DFT results

[transition-state theory on optB88-vdW//r2SCAN+rVV10] a-SiO₂ with a surface OH coverage of 4.1 per nm², reaction C6H12BO3* + H* → C6H13BO3 at a full inhibitor layer of pinacolborane (bound by HBpin + H* → BC6H12O2* + H2; 2.8 per nm²), surface cell area 1.45 nm² (remark: r2SCAN+rVV10 missed its lab check on layers' densities and losses; one patch of a glass that a learned potential made; the loss may only thin the layer; the reference surface relaxed to a lower form; the slab has a lower form): log10 of net reaction events per site per second at 150 °C, disregarding competing reactions = -7.6, log10 of net reaction events per site per second at 250 °C, disregarding competing reactions = -3.2, log10 of net reaction events per site per second at 350 °C, disregarding competing reactions = -0.6, log10 of net reaction events per site per second at 450 °C, disregarding competing reactions = 1.2